First-principles data

## RhHF5* + H* -> RhF5* + H2* on Rh (111)
optB88-vdW//rev-vdW-DF2 results
remark: this method puts whole depositions too far uphill
reaction energy with each species adsorbed separately: -0.35 eV

## the reaction CCH2CH2CCCHCHC* → CCH2CH2C* + CCHCHC* on Ir(111)
optB88-vdW//rev-vdW-DF2 results
remark: not checked against measurements
reaction energy with each species adsorbed separately: -0.17 eV

## CCCCC* formation from the C5* ring on Ru(0001), ring-C5: a ring of bare carbon atoms
r2SCAN+rVV10//rev-vdW-DF2 results
remark: not checked against measurements
reaction energy with each species adsorbed separately: -1.63 eV

## clean (100) surface of TiN, reaction SiMe3(NMe2) → C5H14NSi* + H* (by C-H scission, on the surface's metal atoms; SiMe3(NMe2) = (dimethylamino)trimethylsilane), surface cell area 1.16 nm²
RPBE//r2SCAN+rVV10 results
remark: not checked against measurements
ΔE_rxn (separated reactants → adsorbed products): 1.24 eV

## reaction Mo(N(CH3)2)* → Mo(CH3NCH2)* + H* on Mo(321)
RPBE//rev-vdW-DF2 results
remark: this method puts whole depositions too far uphill
reaction energy with each species adsorbed separately: -0.66 eV

## bare C54-TiSi2(001), reaction Hf(NMe2)4 → C8H23HfN4* + H* (by C-H scission; Hf(NMe2)4 = tetrakis(dimethylamido)hafnium) at a full inhibitor layer of butylphosphonic acid (bound by BuPO3H2 → PC4H10O3* + H*; 3.8 per nm²), 1.57 nm² cell
optB88-vdW//r2SCAN+rVV10 results
remark: not checked against measurements; the slab has a lower form
ΔE_rxn (separated reactants → adsorbed products): 0.02 eV

## dissociation of adsorbed SiHI into adsorbed SiI and an adsorbed H atom on Si-terminated IrSi(011) (axes b < a < c)
optB88-vdW//rev-vdW-DF2 results
remark: not checked against measurements; an adsorbate has partly split
reaction energy with each species adsorbed separately: 0.17 eV

## amorphous-phase Hf2Si2O5N2, reaction Si-O + H2O → Si-OH + H-O of one molecule with one Si-O bond, site-averaged over 3 representative bonds
rev-vdW-DF2 on r2SCAN+rVV10 geometries results
remark: the same calculation in r2SCAN+rVV10 missed its lab check on reaction energies; a learned potential made the glass; the search is unsure in glasses with a metal; at some sites the attacked bond doesn't fully break
product-state energy with the free molecule plus empty glass as the zero of energy (negative = more stable): 0.49 eV

## amorphous Al2O3 with 7.2 OH/nm², reaction triazole → C2H2N3* + H* (by N-H scission; triazole = 1,2,4-triazole), surface cell area 1.11 nm²
r2SCAN+rVV10 results
remark: not checked against measurements; one patch of a glass that a learned potential made; other bonds change too; the slab has a lower form
ΔE_rxn (separated reactants → adsorbed products): -1.04 eV

## H-passivated Si(111), reaction SnCl4(g) + H* → SnCl3* + HCl(g) (exchange with a surface group; the two bonds swap partners) at a surface Si atom, cell area 1.15 nm²
rev-vdW-DF2//r2SCAN+rVV10 results
remark: not checked against measurements; other bonds change too
net energy change from isolated reactants to isolated products: -0.33 eV
reaction energy ΔE from non-interacting reactants to adsorbed products, desorption not included: -0.60 eV
ΔE_des (gaseous product): 0.26 eV

## the reaction cyclo[CCHCHCHCH]* → CHCHCHCHC* on Si-terminated tetragonal MoSi2(112)
RPBE//rev-vdW-DF2 results
remark: not checked against measurements; the surface itself rearranges
reaction energy with each species adsorbed separately: -0.12 eV

## Al(C2H5)Cl2* → AlCl2* + C2H5* on Al/Ir-terminated IrAl(110)
rev-vdW-DF2 results
remark: this method puts whole depositions too far uphill
reaction energy with each species adsorbed separately: -0.25 eV

## dissociation of adsorbed cyclo[CH(SiI2)CHCHCHCH] into adsorbed Cp and adsorbed SiI2 on Ru/Si-terminated CsCl-type RuSi(110)
r2SCAN+rVV10//rev-vdW-DF2 results
remark: not checked against measurements
reaction energy with each species adsorbed separately: 0.69 eV

## elementary step CH2C(CH2)NH2* → CH2C(CH)NH2* + H* on β-Mo2N(001) (Mo/N termination)
optB88-vdW//rev-vdW-DF2 results
remark: not checked against measurements; the program warned about an electronic state
reaction energy with each species adsorbed separately: -0.15 eV

## α-cristobalite SiO2(101) surface with 4.9 single silanols/nm², etch step (*O)3ZrF + HF(g) + H2O(g) → (*O)2ZrF2···*OH + H2O(g) (HF adding across the Zr-O back bond, with H2O as the proton's relay; Zr in place of the reacting Si atom), cell area 1.63 nm²
rev-vdW-DF2//r2SCAN+rVV10 results
remark: not checked against measurements
net energy change from isolated reactants to isolated products: -0.88 eV
energy of the separated products relative to the separated reactants for the best site found: -1.26 eV
adsorbed product complex energy with respect to the isolated reactants: -1.68 eV

## dissociation of Ta(NH3)F* into Ta(NH2)F* and H* on N-terminated ε-TaN(10-11)
r2SCAN+rVV10//rev-vdW-DF2 results
remark: this method puts whole depositions too far uphill
reaction energy with each species adsorbed separately: -1.63 eV

## CH2NH2* dissociation to CH2* and NH2* on the Si termination of ZrSi2(021) (c < a < b setting)
RPBE//rev-vdW-DF2 results
remark: not checked against measurements
reaction energy with each species adsorbed separately: -0.77 eV

## the reaction CuI* → Cu* + I* on Al-terminated θ-CuAl2(001) precovered with 10.9 Al per nm², 1.46 nm² cell
rev-vdW-DF2 results
remark: this method puts whole depositions too far uphill; an adsorbed state may be short-lived; it may split as it lands
reaction energy with each species adsorbed separately: -0.32 eV

## AlHF(a) → AlH(a) + F(a) on CoAl(110)-Al/Co
r2SCAN+rVV10//rev-vdW-DF2 results
remark: this method puts whole depositions too far uphill; the slab's lower magnetic state isn't used
reaction energy with each species adsorbed separately: 1.51 eV

## TiBr4* + AlCl2* -> AlBrCl2* + TiBr3* on γ-TiAl(110) with Al termination
rev-vdW-DF2 results
remark: this method puts whole depositions too far uphill
reaction energy with each species adsorbed separately: 0.17 eV

## amorphous HfO2 with 6.7 OH per nm², reaction [C6H6N]* + Ru(tmm)(CO)3 → [C6H6N]Ru(tmm)(CO)2* + CO (Ru(tmm)(CO)3 = tricarbonyl(trimethylenemethane)ruthenium) at a full inhibitor layer of aniline (bound by aniline + OH* → C6H6N* + H2O; 4.2 per nm²), less one molecule per cell,, 1.19 nm² cell
ωB97M-V//r2SCAN+rVV10 results
remark: not checked against measurements; one patch of a glass that a learned potential made
ΔE_rxn (separated reactants → adsorbed products): 0.77 eV
E(separated products) − E(separated reactants): 0.91 eV

## elementary step Al(CH3CH(CH2)CH3)(acac)_ad → Al(acac)_ad + CH3CH(CH2)CH3_ad on the Al/Sc-terminated (111) face of Al3Sc, acac: acetylacetonate
RPBE//rev-vdW-DF2 results
remark: this method puts whole depositions too far uphill
reaction energy with each species adsorbed separately: -0.11 eV

## Ge-terminated Si(001)-(2×1), clean apart from the reaction site, with Ge as the top atomic layer, reaction SnH2* → Sn* + H2(g) (elimination from an adsorbed fragment; the group's H leaves with one of its own H atoms) bridging neighbouring atoms of two dimers in one row (Ge and Ge), 2.36 nm² supercell
rev-vdW-DF2//r2SCAN+rVV10 results
remark: not checked against measurements; the initial surface has a lower form; the surface rearranged as it relaxed
energy change of reaction, final state = separated products: -0.43 eV
reaction energy to the adsorbed products, before desorption: -0.51 eV

## a-MoO3 surface (4.1 OH nm⁻²) representing the native oxide of molybdenum, reaction Mo(CO)6 → Mo(CO)5* + CO, surface cell area 1.46 nm²
optB88-vdW//r2SCAN+rVV10 results
remark: not checked against measurements; one patch of a glass that a learned potential made
E(separated products) − E(separated reactants): 0.10 eV

## Si(001)-(2×1):H with one Sn atom at the nearest non-bonded equivalent top-layer site to the reaction site, reaction H* + H* → H2(g) (recombinative desorption) at the two atoms of one dimer (Si-H and Si-H), 2.36 nm² supercell
RPBE//r2SCAN+rVV10 results
remark: not checked against measurements
energy change of reaction, final state = separated products: 1.82 eV
reaction energy to the adsorbed products, before desorption: 1.84 eV
energy required to desorb the gaseous product: -0.02 eV

## amorphous Si2N2O, reaction Si-O + H2 → Si-H + H-O of one molecule with one Si-O bond, at one 1.64 Å bond picked as typical, with the attacked Si bonded to 1 O and 3 N, and the leaving O to 2 Si at an angle of 157° to the bond
PBE0-D3(BJ) on r2SCAN+rVV10 geometries results
remark: the same calculation in r2SCAN+rVV10 missed its lab check on reaction energies; a learned potential made the glass
product-state energy with the free molecule plus empty glass as the zero of energy (negative = more stable): 1.63 eV

## Nb(110) + 0.8 F nm⁻² (terrace), etch step *NbOF + *F → NbOF2(g) (the Nb is an adatom, and takes F from the terrace), 1.23 nm² supercell
RPBE//r2SCAN+rVV10 results
remark: not checked against measurements; the open-shell product is less sure
reaction energy with the separated products as the final state: 3.01 eV
E_des(product): 2.48 eV

## C2H2(a) → CHC(a) + H(a) on HfN(100)-Hf/N
optB88-vdW//rev-vdW-DF2 results
remark: not checked against measurements; the program warned about an electronic state
reaction energy with each species adsorbed separately: -0.02 eV

## amorphous TiO2 with 4.1 OH/nm², reaction O-H* + HfCl4 → O-HfCl3* + HCl at a full inhibitor layer of butylphosphonic acid (bound by BuPO3H2 + OH* → PC4H10O3* + H2O; 3.4 per nm²), less one molecule per cell,, surface cell area 1.46 nm²
optB88-vdW//r2SCAN+rVV10 results
remark: not checked against measurements; one patch of a glass that a learned potential made; the reference layer relaxed to a lower form
E(separated products) − E(separated reactants): 1.05 eV

## direct dissociation of CN* to adsorbed C and adsorbed N over Ni(111)
RPBE//rev-vdW-DF2 results
remark: not checked against measurements
reaction energy with each species adsorbed separately: 0.55 eV

## splitting of chemisorbed SiH2Cl into adsorbed SiHCl and a hydrogen adatom on Si-terminated TaSi2(10-12)
optB88-vdW//rev-vdW-DF2 results
remark: not checked against measurements
reaction energy with each species adsorbed separately: -0.26 eV

## SiHN(C(CH3)(NCH3))(CH3)_ad → SiN(C(CH3)(NCH3))(CH3)_ad + H_ad on CoSi2(111) (Si termination)
RPBE//rev-vdW-DF2 results
remark: not checked against measurements
reaction energy with each species adsorbed separately: -0.77 eV